When n-type carriers in BiMg2GaO6 (space group R3, #146) is calculated with HSE06 + spin-orbit coupling, the S (900 K, doping 1e+18 cm⁻³) is -514 μV K⁻¹, the S (900 K, doping 1e+19 cm⁻³) is -318 μV K⁻¹ and the S (900 K, doping 1e+20 cm⁻³) is -142 μV K⁻¹.